Simulation summary

With DFT-r2SCAN, we obtain for InAl2N3 in P3m1 a lattice constant a of 3.227 Å, a lattice constant c of 8.024 Å, a density of 4.838 g/cm³, a mean distance to the nearest neighbour of 1.918 Å, a shortest distance from N to its first shell of neighbours of 1.853 Å and a longest distance from N to its first shell of neighbours of 2.179 Å.

With DFT-PBEsol, we obtain for GaAl3Sb3As in Pmm2 (biaxially strained by +1.5% in the (100) plane) (remark: without LO-TO splitting) a top optical phonon of 334 cm⁻¹.

Calculations on InAl5As3P3 in P3m1 (biaxially strained by -1% in the (0001) plane) with DD-r²SCANH yield a calculated band gap of 1.4 eV.

With DFT (LDA), we obtain for TiNiSi4 in R-3m an energy of formation of -0.4 eV per atom.

With r²SCAN+SOC, we obtain for PtAu5 in C2/m (pressurized to 4 GPa) a density of states within about 0.2 eV of the Fermi level of 0.344 states/eV per atom.

Calculations on RuCu2Al in F-43m with DFT-PBEsol (remark: without LO-TO splitting) yield a top optical phonon of 315 cm⁻¹.

With DFT-HSE06, we obtain for Sn2AlTaO6 in R-3 an elastic constant C13 of 64.19 GPa, an elastic constant C33 of 280.3 GPa, an elastic constant C44 of 71.36 GPa, a Poisson's ratio (Hill average) of 0.247, a longitudinal speed of sound in a polycrystal of 5.878 km/s and a transverse speed of sound in a polycrystal of 3.405 km/s.

With BLYP, we obtain for FeRhSi2 in P4/mmm (remark: doubtful: it includes the strain energy of another functional's geometry) an energy of formation of -0.1 eV per atom.

With DFT-HSE06, we obtain for Mg2Cd3S3Se2 in R3m (biaxially strained by +3% in the (0001) plane) a lattice constant a of 4.296 Å, a lattice constant c of 50.06 Å, a density of 3.985 g/cm³, a mean distance to the nearest neighbour of 2.557 Å, a shortest distance from Se to its first shell of neighbours of 2.581 Å and a longest distance from Se to its first shell of neighbours of 2.663 Å.

With PBEsol+DMFT, we obtain for Mo4W5 in P-3m1 a largest lasting moment of a d shell in the paramagnet of 0.060 μB, a largest instantaneous moment of a d shell of 1.719 μB and a mass enhancement of the quasiparticles of 1.041.

With DFT-r2SCAN, we obtain for orthorhombic tungsten monoboride (uniaxial strain ε = +1% along [001]) (remark: without LO-TO splitting) a top optical phonon of 646 cm⁻¹.

With PET-MAD-S 1.6 (machine-learned potential), we obtain for CaInSnH in P3m1 a bulk modulus of 39 GPa.

Calculations on Sn3HfO8 in C2/m (on the lattice of Sn3GeO8) with HSE03+SOC yield a calculated smallest direct gap of 4.431 eV.

Calculations on Ba2Ca2Ag4As3P in Cm with DFT-r2SCAN yield an energy of formation of -0.9 eV per atom.

Calculations on HgB2C8N8 in P-3m1 (biaxially strained by -3% in the (0001) plane) with MVS yield a calculated band gap of 5.5 eV.

With DFT-PBEsol, we obtain for Al2SSe2 in Cc (biaxially strained by +2% in the (010) plane) an energy relative to the unstrained cell of 3.881 meV/atom and a mean in-plane stress, positive in tension of 1.275 GPa.

Calculations on gallium(II) bromide (GaBr2) in C2/m with vdW-DF-cx yield a highest zone-centre vibration of the computed cell of 304.5 cm⁻¹.

With DFT-PBEsol, we obtain for MgHfZnGa in Pmmm (+2.25% biaxial strain in the (010) plane) a volume of 18 Å³ per atom.

Calculations on Co8N in Fm-3m with DFT (LDA) yield a net moment of 1.2 μB per atom.

Calculations on LiSnAs in R-3m with DFT-PBEsol yield a volume of 22 Å³ per atom.

Calculations on Pt5Al in P-62m with DFT-r2SCAN yield a volume of 15 Å³ per atom.

Calculations on scandium sesquiselenide (Sc2Se3) in P2_1/m with DFT-PBEsol yield an energy of formation of -1.7 eV per atom.

With SevenNet-l3i5 (machine-learned potential), we obtain for TiGeSi in C2/m (remark: doubtful: it relaxed to a cell whose proportions differ from the given one's by over 8%) a volume of 15 Å³ per atom.

With DFT-PBEsol, we obtain for K2GaBiO4 in P2/m a mean electronic relative permittivity of 4.784 and a long-wavelength refractive index (mean over directions) of 2.187.

With PET-MAD-S 1.6 (machine-learned potential), we obtain for TlHF2 in R-3m (uniaxial strain ε = -0.5% along [0001]) a volume of 19 Å³ per atom.

With AM05, we obtain for MnRhBi in F-43m a net moment of 1.2 μB per atom.

Calculations on CdCl2-type magnesium dichloride with optPBE-vdW (remark: without LO-TO splitting) yield a top optical phonon of 337 cm⁻¹.

With rMS-RPBEl, we obtain for ZrVB4 in P6/mmm ((1+1) SL) a density of states within about 0.4 eV of the Fermi level of 0.323 states/eV per atom.

Calculations on HfFeNiSi2 in I-4m2 with DFT-r2SCAN yield a volume of 13 Å³ per atom.

Calculations on Fe4Ir in I4/m with GAM yield a volume of 13 Å³ per atom.

With DFT-r2SCAN, we obtain for tetragonal zirconium oxide (pressurized to 10 GPa) a change in volume of -4.655 %.

Calculations on LiHfIrGe in F-43m ([001]–[110] shear strain: +1.5%) with DFT-r2SCAN yield a static permittivity of 26.